First-principles data

Et2S adsorbed on α-cristobalite SiO2(101) with 4.9 single silanols per nm², adsorbed as the whole molecule, 0.61 per square nanometre; RPBE-D3//r2SCAN+rVV10 (remark: the same calculation in r2SCAN+rVV10 missed its lab check); adsorption energy (negative if bound) -0.71 eV